With r²SCAN+rVV10, we obtain for Bi2O2(SO4) (space group C2/c) a theoretical density of 7.80 g cm⁻³ and a cohesive energy of the solid of 4.36 eV/atom.
With r2SCAN, we obtain for SrAu5Al2As (space group P2_1/m) a theoretical density of 11.09 g cm⁻³, a ΔE vs. competing phases of 44 meV/atom, a cohesive energy of the solid of 3.74 eV/atom and a N(E_F) of 0.21 per eV per atom.
Calculations on Cu3Os4O12 (space group P2/m) with r²SCAN+U yield a theoretical density of 9.40 g cm⁻³, a ΔE vs. competing phases of 104 meV/atom and a N(E_F) of 0.27 per eV per atom.
With r²SCAN+U, we obtain for TiGeMoO6 (space group Pc) a theoretical density of 5.54 g cm⁻³ and a ΔE vs. competing phases of 33 meV/atom.
Calculations on Fe3PdSb4 (space group P63/mmc) with PBEsol yield a theoretical density of 8.98 g cm⁻³ and a N(E_F) of 0.65 per eV per atom.
With r2SCAN, we obtain for Sr3PtN2S2 (space group P1) a theoretical density of 4.66 g cm⁻³, a ΔE vs. competing phases of 73 meV/atom, a cohesive energy of the solid of 4.79 eV/atom and a N(E_F) of 0.13 per eV per atom.
With r²SCAN+U, we obtain for CuNi2CrO6 (space group P-1) a theoretical density of 5.20 g cm⁻³ and a ΔE vs. competing phases of 78 meV/atom.
With r²SCAN+U, we obtain for MgMnScO4 (space group P4_3) a theoretical density of 3.96 g cm⁻³ and a ΔE vs. competing phases of 39 meV/atom.
With r2SCAN, we obtain for SrCuO (space group Cmcm) a theoretical density of 5.85 g cm⁻³, a ΔE vs. competing phases of 115 meV/atom, a cohesive energy of the solid of 4.71 eV/atom and a N(E_F) of 0.11 per eV per atom.
With r²SCAN+rVV10, we obtain for BiAuHfTe4 (space group Pnma) a theoretical density of 8.46 g cm⁻³, a ΔE vs. competing phases of 37 meV/atom and a cohesive energy of the solid of 3.79 eV/atom.
Calculations on LaY3H6 (space group R-3m) with r²SCANh yield a theoretical density of 4.74 g cm⁻³ and a ΔE vs. competing phases of 25 meV/atom.
With r2SCAN, we obtain for Sr3Sn (space group P6_3/m) a theoretical density of 3.96 g cm⁻³, a ΔE vs. competing phases of 79 meV/atom, a cohesive energy of the solid of 2.64 eV/atom and a N(E_F) of 0.36 per eV per atom.
With r²SCAN+rVV10, we obtain for FeCuAsI (space group P2_1) a theoretical density of 6.49 g cm⁻³, a ΔE vs. competing phases of 100 meV/atom, a cohesive energy of the solid of 3.49 eV/atom and a N(E_F) of 0.23 per eV per atom.
Calculations on PtCu2P2 (space group P2_1/c) with r²SCAN+rVV10 yield a theoretical density of 8.76 g cm⁻³, a ΔE vs. competing phases of 234 meV/atom, a cohesive energy of the solid of 4.54 eV/atom and a N(E_F) of 0.06 per eV per atom.
Calculations on RbAgFeF6 (space group Imm2) with r²SCAN+U yield a theoretical density of 4.15 g cm⁻³ and a ΔE vs. competing phases of 27 meV/atom.
With r2SCAN, we obtain for L10 FeNi (space group P4/mmm) a theoretical density of 8.52 g cm⁻³, a ΔE vs. competing phases of -8 meV/atom, a cohesive energy of the solid of 4.76 eV/atom and a N(E_F) of 0.61 per eV per atom. Experimentally, FeNi (tetrataenite, P4/mmm) has a density of 8.28 g/cm³.